First-principles data

A neutral boron-site vacancy (V_{B}) in BH3Na in P-1, triclinic (cell size N_atoms = 60) was studied in r²SCAN, where its theoretical max. energy gap near EF equals 3.484 eV and its theoretical E_LUMO − E_HOMO equals 1.196 eV.
Within r²SCAN, a neutral copper-on-platinum antisite (Cu_{Pt}) in Al8CuPtRh2 in C222, orthorhombic (48-atom supercell, referenced to the pure elements) is found to have a formation energy E_f of 1.57 eV.
Within HSE, Ag25Ge2 in R-3m, rhombohedral (dopants on mutually distant sites) (remark: doubtful) is found to have an average DOS within approximately ±0.4 eV of the Fermi level of 0.195 states/eV per atom.
the NbO4Ti(1 1 0) surface in I41md, tetragonal (9.4 Å thick film) was studied in r²SCAN, where its theoretical Eg^dir equals 0.521 eV.